{"formula": "Rb2Be(SO4)2·2H2O", "sg": "P21/c", "xc": "r²SCAN", "elastic constant C46 [GPa]": 1.2}
{"formula": "Sc2Mg3Ag4", "sg": "P-3m1", "xc": "r²SCAN", "elastic constant C11 [GPa]": 127, "elastic constant C12 [GPa]": 55.7, "elastic constant C13 [GPa]": 38.6, "elastic constant C33 [GPa]": 132, "elastic constant C44 [GPa]": 23.3, "elastic constant C14 [GPa]": 20.0}